Computed values

crystal, symmetry, system, theory, remark, result
the aqueous oxidation of the Ge-Ge bond of Ge(GeH3)3-GeH3 (a cluster model of germanium) by H2O2 with HF, -, "3 further explicit waters, etchant at 1 mol/L, its parts already together, one-step oxidation", LC-ωPBE-D3(BJ)/SMD//B3LYP-D4, "this method missed its lab check; B3LYP-D4 and ωB97M-V disagree, so the saddle may be misplaced; ωB97M-V's barriers for Ge and SiGe are far above those from measured etch rates", ΔG‡ at 25 °C (maximum rise in G from the reactants or any prior minimum) 192.1 kJ mol⁻¹; common logarithm of the transition-state theory (TST) rate per bond per second with 1 molar pre-associated etchant at 25 °C -20.9
"O_i defect in amorphous In-Zn oxide, cation ratio In:Zn = 1:3", -, "at a site where it rests at charge 0 as a peroxide ion, with O bonded to Zn at 2.01 Å, Zn at 2.09 Å, In at 2.21 Å, and O bonded to Zn at 1.97 Å, In at 2.15 Å", r2SCAN, "a learned potential made the glass; not checked against measurements, and a related check on crystals missed; one site in one model", transition level ε(−2/0) measured from the VBM 0.65 eV
α-cristobalite SiO2(101) with 4.9 Cl per nm², -, "etch step (*O)3SiCl + H2O(g) → (*O)2SiCl(OH) + *OH (H2O breaking the Si-O back bond), 1.63 nm² cell", r2SCAN+rVV10, charges from the smooth valence density, "summed Bader partial charge of the atoms supplied by the gas (after reaction, before product desorption) -0.09 e"
diplatinum silicide, "I4/mmm, tetragonal", "freestanding (101) thin film (t = 1.65 nm), 15-atomic-layer slab, both surfaces Pt-terminated, unrelaxed spacing of 0.82 Å to the subsurface Si layer, T = 300 K, transport along [010]", PBEsol on rescaled r2SCAN geometries, not checked against measurements, ballistic conductance per width G/W at -0.2 eV relative to the Fermi level 9.78 G₀/nm; ballistic conductance per width G/W at -0.1 eV relative to the Fermi level 9.71 G₀/nm; ballistic conductance per width G/W at +0.1 eV relative to the Fermi level 9.44 G₀/nm; ballistic conductance per width G/W at +0.2 eV relative to the Fermi level 9.51 G₀/nm
gas-phase dissociative ionization e⁻ + FeCpEt(CO)2 → FeCpEt(CO) + CO⁺ + 2 e⁻, -, -, PBE0-D3(BJ)//ωB97X-D3(BJ), not checked against measurements; a ground state's spin is unsure, reaction threshold energy from thermochemistry at 0 K 15.39 eV
wurtzite GaN, P63mc, "Al on Ga's site next to Ca on Ga's site, charge 0, spin 1/2, about C1 symmetry, nucleus: N with 3 Ga at 1.96 to 1.98 Å and 1 Ca at 2.26 Å, with the most spin", DD-PBE0 on HSE06 geometries, -, a_iso(¹⁴N) 24.9 MHz; nitrogen-14 anisotropic hyperfine parameter (A∥ − a)/2 34.0 MHz; C_Q(¹⁴N) 3.56 MHz; local spin population from Voronoi analysis 0.716 electrons
HfZrO4, Pc, "Rh on Hf's site, net spin 1 μB at charge -2 and 0 μB at charge -3, in a metastable form at charge -3", HSE06, a lower electronic state was found; one vibration describes it poorly; the host also self-traps holes; such values missed their lab check, full width at half maximum of the emission band at 0 K for hole capture at charge -3 0.49 eV
baddeleyite-type hafnium oxide, -, "tin replacing hafnium next to sulfur replacing oxygen, charge +1, spin 1/2, on the O site with 3 Hf at a mean 2.08 Å, about C1 symmetry, nucleus: S with 1 Sn at 2.33 Å, 2 O at 2.37 to 2.61 Å and 3 Hf at 2.48 to 2.88 Å, part of the defect and with the most spin", PBEsol on HSE06 geometries, this charge is never the stable one; the isotropic part lacks core polarization, isotropic component of the sulfur-33 hyperfine interaction 27.9 MHz; ³³S axial hyperfine coupling constant b (where A∥ = a + 2b) 46.1 MHz
polar orthorhombic (Pca21) HfO2 with Ca on 6.25% of the cation sites and Nb on 12.5% of the cation sites, -, "stress-free, one quasi-random Hf26Nb4Ca2O64 cell, single domain, axis 1 the long one and 3 along the polarization as counted from fluorite", HSE06, not checked against measurements; linear only in small strains, elastic tensor component C11 308 GPa; elastic tensor component C22 394 GPa; elastic tensor component C33 394 GPa; elastic tensor component C23 127 GPa; elastic tensor component C13 90 GPa; elastic tensor component C12 116 GPa
"hydroxylated α-Al2O3(0001), with 15.3 bridging OH per nm²", -, "band of the O-H stretch of hydrogen-bonded OH bonded to two Al (one mode per cell) at the reacting site after the step O-H* + O-Hf(OH)3* → (O)2Hf(OH)2* + H2O (earlier: HfCl4 binds at O-H and loses Cl as HCl, then H2O replaces the grafted group's Cl with OH, releasing HCl (three times)), 1.4 nm² cell", r2SCAN+rVV10, such values missed their lab check in r2SCAN+rVV10; the product may have lower forms; rough for a hydrogen-bonded group, Morse-corrected vibrational frequency 3307 cm-1
"magnesium-doped Hf0.5Zr0.5O2 in the polar Pca2_1 phase, Mg on 6.25% of cation sites with compensating V_O on 3.12% of O sites", -, "ε_biax = -2%, (111) film, one Hf15Zr15Mg2O62 SQS, monodomain, axes: 1 long, 3 along P (P = 0 in fluorite)", PBEsol, not checked against measurements, elastic tensor component C44 73 GPa; elastic tensor component C55 78 GPa; elastic tensor component C66 95 GPa
aluminum, "Fm-3m, cubic", "interstitial O paired with Mn substituting for Al, 108-atom host supercell", PBEsol on rescaled r2SCAN geometries, "not checked against measurements; may not be converged with the k-mesh; only an order of magnitude, with no vibrational entropy", "log₁₀ K_pair at 100 °C (dilute-limit equilibrium ratio of pair concentration to the product of isolated-solute concentrations, all per host atom) 1.6; log₁₀ K_pair at 400 °C (dilute-limit equilibrium ratio of pair concentration to the product of isolated-solute concentrations, all per host atom) 1.4"